We ran rev-vdW-DF2 on the transition state for diffusion of S into the Si-terminated tetragonal MoSi2(112) surface (1.2 S atoms per nm², between the lowest-energy site up to 2.15 Å below the surface and the lowest-energy site 2.15–4.3 Å below it) (remark: the saddle leads to a state with a displaced host atom) and found that its largest displacement of a host atom is 1.28 Å and its strain energy of the host lattice is 5.90 eV. We ran rev-vdW-DF2 on the H in-diffusion saddle point at the (111)-oriented Rh surface (end states: most stable surface site and most stable subsurface site down to 2.15 Å, moving atom: the most weakly adsorbed of 8 H per cell (14.2 nm⁻²), others remain adsorbed) and found that its largest displacement of a host atom (in the cell, from all its H atoms together) is 0.12 Å and its strain energy of the host lattice (in the cell, from all its H atoms together) is 0.27 eV. When atomic F on the Ir(111) surface (the most weakly bound atom of an adsorbed layer of 10.3 F atoms/nm² (6 per cell), with the others left on the surface, most stable site) is calculated with rev-vdW-DF2, the largest displacement of a host atom (in the cell, from all its F atoms together) is 0.07 Å and the strain energy of the host lattice (in the cell, from all its F atoms together) is 0.17 eV. We ran rev-vdW-DF2 on atomic nitrogen on Ru(0001) (1.7 N/nm², most stable site) and found that its largest displacement of a host atom is 0.09 Å and its strain energy of the host lattice is 0.24 eV. We ran rev-vdW-DF2 on the transition state for diffusion of F into the Mo(110) surface (1.8 F atoms/nm², between its most stable site on the surface and that 2.15 to 4.3 Å deep) and found that its largest displacement of a host atom is 0.41 Å and its strain energy of the host lattice is 2.52 eV. When the transition state for diffusion of O into the Si-terminated C54-TiSi2(111) surface (axes a < b < c, the most weakly bound atom of an adsorbed layer of 4.4 O atoms/nm² (3 per cell), with the others left on the surface, between its most stable site on the surface and that up to 2.15 Å deep) is calculated with rev-vdW-DF2 (remark: the clean surface is partly reconstructed), the largest displacement of a host atom (in the cell, from all its O atoms together) is 1.00 Å and the strain energy of the host lattice (in the cell, from all its O atoms together) is 2.07 eV.